Compound	Symmetry	Case	Method	Result
Pd6S	P-31c	-	N12	density of states within about 0.4 eV of the Fermi level 0.674 states/eV per atom
SrPt5Sb	#2	-	WC	density of states within about 0.4 eV of the Fermi level 0.647 states/eV per atom
Sc5Si3	#193	V_Sc (q = 0) defect (15-fold site), 32-atom simulation cell	rVV10	density of states within about 0.4 eV of the Fermi level 0.752 states/eV per atom
Sc15BiTe4Se4	#1	-	DFT-HSE06	density of states within about 0.4 eV of the Fermi level 0.647 states/eV per atom
Al4N2PAs	R3m	neutral As-on-Al antisite (site 4 of 4), 32-atom cell	v2-sregTM	density of states within about 0.4 eV of the Fermi level 0.117 states/eV per atom
Ti2NbSb	#123	-	DFT-PBEsol	density of states within about 0.4 eV of the Fermi level 0.790 states/eV per atom; shear modulus (Hill average) 72.94 GPa; Young's modulus (Hill average) 186.5 GPa; elastic constant C11 216.6 GPa; elastic constant C12 111.6 GPa; elastic constant C13 82.83 GPa
Ti6CuGa2	#189	V_Ti (q = 0) defect (12-fold site), 27-atom simulation cell	DFT-HSE06	density of states within about 0.4 eV of the Fermi level 0.753 states/eV per atom
Co7Pd4Ni3	#156	Zn_Co defect (site 1 of 7), doped with 14.3% zinc	DFT (LDA)	density of states within about 0.4 eV of the Fermi level 1.214 states/eV per atom; spin polarisation near the Fermi level -60.10 %; net spin moment of the cell 13.32 μB; largest spin moment on one atom 1.862 μB
Pt4SeS5Te2	P1	-	rVV10	density of states within about 0.4 eV of the Fermi level 0.263 states/eV per atom; energy of mixing from Pt2Se3Te and Pt2S3Te in the Cm structure 3.603 meV/atom
Mo3Ir	#223	Cd_Mo defect, 1 out of 24	DFT-HSE06	density of states within about 0.4 eV of the Fermi level 0.678 states/eV per atom
hexagonal ditungsten trinitride	-	O_N defect (3-fold site), 1 out of 24	DFT-r2SCAN	density of states within about 0.4 eV of the Fermi level 0.328 states/eV per atom
VW2MoSi8	P4/mmm	-	rev-vdW-DF2	density of states within about 0.4 eV of the Fermi level 0.231 states/eV per atom